Computed values

compound & functional & remark & ΔE_ads from the free atom (negative = exothermic) [eV] \\
\hline
a single Cu adatom on Ta(110) under 1.5% of biaxial tension & DFT-PBEsol & the same calculation in r2SCAN+rVV10 missed its lab check on metal adatoms & -4.031 \\
a single W adatom on Ru(0001) with Sn in a quarter of its top layer & RPBE & the same calculation in r2SCAN+rVV10 missed its lab check on metal adatoms; the added element's arrangement is assumed & -5.761 \\
one Cu atom adsorbed on two Rh monolayers grown pseudomorphically on Ir(111) & r2SCAN+rVV10 & this method missed its lab check on metal adatoms; the program warned about an electronic state; the slab's magnetism may be an artefact; the added element's arrangement is assumed & -3.504 \\
Cu self-adatom on Cu(111) with 25 at.% Al in the outermost layer & RPBE & the same calculation in r2SCAN+rVV10 missed its lab check on metal adatoms; the added element's arrangement is assumed & -2.342 \\
single Ru adatom on uncoated GaAs(110) & DFT-PBEsol & the same calculation in r2SCAN+rVV10 missed its lab check on metal adatoms; it lies within the top layers, so is no ordinary adatom; functionals disagree on its spin & -5.551 \\
single Au adatom on uncoated TiN(100) & RPBE & the same calculation in r2SCAN+rVV10 missed its lab check on metal adatoms; the program warned about an electronic state & -2.024 \\
Rh self-adatom on Rh(111) with 25 at.% Ta in the outermost layer & DFT-PBEsol & the same calculation in r2SCAN+rVV10 missed its lab check on metal adatoms; the added element's arrangement is assumed & -5.684 \\
one Ru atom adsorbed on two Nb monolayers grown pseudomorphically on Mo(110) & DFT-PBEsol & the same calculation in r2SCAN+rVV10 missed its lab check on metal adatoms; the added element's arrangement is assumed & -6.832 \\
single Co adatom on uncoated MgO(100) & HSE06+D3(BJ)//r2SCAN+rVV10 & the same calculation in r2SCAN+rVV10 missed its lab check on metal adatoms & -1.253 \\
Mn/Al(111) (single adatom) & DFT-PBEsol & the same calculation in r2SCAN+rVV10 missed its lab check on metal adatoms & -2.514 \\
Mo/W(100) (single adatom) & r2SCAN+rVV10 & this method missed its lab check on metal adatoms; the program warned about an electronic state; the slab's magnetism may be an artefact & -6.028 \\
single Mo adatom on Co(0001) with 0.25 ML Au substituted into the top layer & RPBE & the same calculation in r2SCAN+rVV10 missed its lab check on metal adatoms; functionals disagree on its spin; the added element's arrangement is assumed & -3.625 \\
single Mg adatom on Si(111), with one CH3 on each top Si atom & r2SCAN+rVV10 & this method missed its lab check on metal adatoms & -0.112 \\
a single Hf adatom on Hf(0001) & r2SCAN+rVV10 & this method missed its lab check on metal adatoms; the slab's magnetism may be an artefact & -5.187 \\
single Ge adatom on bare Ge(100), with buckled dimers (p(2×2)) & DFT-PBEsol & not checked against measurements & -3.600 \\
a single Au adatom on monolayer MoS2 & rev-vdW-DF2 & the same calculation in r2SCAN+rVV10 missed its lab check on metal adatoms & -0.905 \\